Computed values

With HSE06, we obtain for Ac2OsO6 (actinium osmium oxide) (space group P21/c) a calculated minimum direct energy gap of 1.57 eV.
With HSE06, we obtain for Yb6IrO12 (ytterbium iridium oxide) (space group R-3) a calculated minimum direct energy gap of 1.84 eV.
Calculations on Rb2Mg2InBr7 (rubidium magnesium indium bromide) (space group I4/mmm) with HSE06 yield a calculated minimum direct energy gap of 4.83 eV and a calculated electronic band gap Eg with SOC included of 4.34 eV.
Calculations on KNaY2F8 (space group Pmmm) with r2SCAN yield a calculated minimum direct energy gap of 7.85 eV.
Calculations on CaMgF4 (calcium magnesium fluoride) (space group Cmc21) with r2SCAN yield a calculated minimum direct energy gap of 7.69 eV.
With HSE06, we obtain for TlZnInBr4 (space group P21/m) a calculated minimum direct energy gap of 3.75 eV, a calculated electronic band gap Eg with SOC included of 3.42 eV and a calculated smallest same-k valence-to-conduction gap with SOC of 3.51 eV.
Calculations on CaBO2(OH) (space group P21) with HSE06 yield a calculated minimum direct energy gap of 6.50 eV and a calculated electronic band gap Eg with SOC included of 6.40 eV.
With HSE06, we obtain for Ca3SbTe (space group Cmce) a calculated minimum direct energy gap of 0.72 eV, a calculated electronic band gap Eg with SOC included of 0.55 eV and a calculated smallest same-k valence-to-conduction gap with SOC of 0.72 eV.
With HSE06, we obtain for CsRbNa2Br4 (cesium rubidium sodium bromide) (space group P2/m) a calculated minimum direct energy gap of 5.24 eV, a calculated electronic band gap Eg with SOC included of 5.09 eV and a calculated smallest same-k valence-to-conduction gap with SOC of 5.09 eV.
Calculations on Sr2ThHfP4 (space group P2/m) with HSE06 yield a calculated minimum direct energy gap of 0.23 eV, a calculated electronic band gap Eg with SOC included of 0.18 eV and a calculated smallest same-k valence-to-conduction gap with SOC of 0.18 eV.
Calculations on Mg3VO4 (space group Cmmm) with HSE06 yield a calculated minimum direct energy gap of 3.25 eV.
With HSE06, we obtain for PbEuZr2O6 (lead europium zirconium oxide) (space group Imm2) a calculated minimum direct energy gap of 1.91 eV.
With HSE06, we obtain for RbTi2Cl6 (rubidium titanium chloride) (space group C2/m) a calculated minimum direct energy gap of 0.99 eV.
Calculations on Ca6ZrS8 (calcium zirconium sulfide) (space group Fm-3m) with GW (G0W0@r2SCAN) yield a calculated minimum direct energy gap of 3.87 eV, a quasiparticle weight at the valence band maximum of 0.77, a quasiparticle weight at the conduction band minimum of 0.78, a calculated electronic band gap Eg with SOC included of 3.80 eV and a calculated smallest same-k valence-to-conduction gap with SOC of 3.82 eV.
Calculations on Cu2GeF6 (space group P42/mnm) with HSE06 yield a calculated minimum direct energy gap of 1.86 eV, a calculated electronic band gap Eg with SOC included of 1.80 eV and a calculated smallest same-k valence-to-conduction gap with SOC of 1.82 eV.
Calculations on C19H16O2 (space group P21) with r2SCAN+rVV10 yield a calculated minimum direct energy gap of 2.87 eV.
With HSE06, we obtain for Cs3Al2H9 (cesium aluminum hydride) (space group P63/mmc) a calculated minimum direct energy gap of 4.47 eV and a calculated electronic band gap Eg with SOC included of 4.34 eV.
With HSE06, we obtain for C6H14Cl2Na2O9S2 (space group C2/c) a calculated minimum direct energy gap of 6.68 eV and a calculated electronic band gap Eg with SOC included of 6.66 eV.
Calculations on KTl3V2Cl9 (potassium thallium vanadium chloride) (space group C2/m) with HSE06 yield a calculated minimum direct energy gap of 0.38 eV and a calculated electronic band gap Eg with SOC included of 0.34 eV.
With r2SCAN+U, we obtain for MgMnAs2O7 (space group P21/c) a calculated minimum direct energy gap of 2.60 eV.
With HSE06, we obtain for BaCa2V2O8 (barium calcium vanadium oxide) (space group R-3) a calculated minimum direct energy gap of 5.44 eV and a calculated electronic band gap Eg with SOC included of 5.39 eV.
With HSE06, we obtain for Ra2CdMoO6 (radium cadmium molybdenum oxide) (space group Fm-3m) a calculated minimum direct energy gap of 3.84 eV, a calculated electronic band gap Eg with SOC included of 3.64 eV and a calculated smallest same-k valence-to-conduction gap with SOC of 3.84 eV.
Calculations on GdBe2B4O8(BO3) (space group Pna21) with HSE06 yield a calculated minimum direct energy gap of 7.07 eV.
Calculations on Pr3NdZr4O14 (space group R-3m) with r2SCAN (remark: 4f levels left out) yield a calculated minimum direct energy gap of 4.24 eV.
With GW (G0W0@r2SCAN), we obtain for silicon diphosphate (space group P63/m) a calculated minimum direct energy gap of 10.07 eV, a quasiparticle weight at the valence band maximum of 0.82 and a quasiparticle weight at the conduction band minimum of 0.87.
With HSE06, we obtain for TlMnVF6 (thallium manganese vanadium fluoride) (space group C2) a calculated minimum direct energy gap of 3.50 eV and a calculated electronic band gap Eg with SOC included of 3.49 eV.
With HSE06, we obtain for LiSrRhF6 (space group P312) a calculated minimum direct energy gap of 4.70 eV, a calculated electronic band gap Eg with SOC included of 4.57 eV and a calculated smallest same-k valence-to-conduction gap with SOC of 4.57 eV.
Calculations on β-Ba3Ge4 with HSE06 yield a calculated minimum direct energy gap of 0.37 eV, a calculated electronic band gap Eg with SOC included of 0.31 eV and a calculated smallest same-k valence-to-conduction gap with SOC of 0.36 eV.
Calculations on BeAs2 (beryllium arsenide) (space group P21/c) with HSE06 yield a calculated minimum direct energy gap of 1.48 eV and a calculated electronic band gap Eg with SOC included of 1.40 eV.
With r2SCAN+U, we obtain for Li2MgVO4 (lithium magnesium vanadium oxide) (space group P2/m) a calculated minimum direct energy gap of 1.50 eV.
With HSE06, we obtain for KLi2AcAs2 (potassium lithium actinium arsenide) (space group P-3m1) a calculated minimum direct energy gap of 1.93 eV, a calculated electronic band gap Eg with SOC included of 1.47 eV and a calculated smallest same-k valence-to-conduction gap with SOC of 1.81 eV.
Calculations on Fr2RbGdCl6 (francium rubidium gadolinium chloride) (space group Fm-3m) with HSE06 yield a calculated minimum direct energy gap of 6.17 eV and a calculated electronic band gap Eg with SOC included of 6.02 eV.